[r2SCAN] AuTi4N3 (P63/mmc), point defect Cl_N (site 1 of 2), 4.17% Cl-doped: unit-cell edge length a = 3.021 Å, c-axis length = 23.46 Å, avg. dopant–NN distance (6 neighbors) = 2.389 Å, ΔV/V (per-atom volumes) = 1.772 %
[r2SCAN] Cr2Sr3O8 (C2): unit-cell edge length a = 9.633 Å, b = 5.556 Å, c-axis length = 7.442 Å
[r2SCAN] SrCaAg2 (P4/mmm): unit-cell edge length a = 3.806 Å, c-axis length = 7.544 Å
[r2SCAN] SrB6 (Pm-3m), point defect K_Sr, 1 out of 8: unit-cell edge length a = 4.193 Å, avg. dopant–NN distance (24 neighbors) = 3.086 Å, ΔV/V (per-atom volumes) = 0.154 %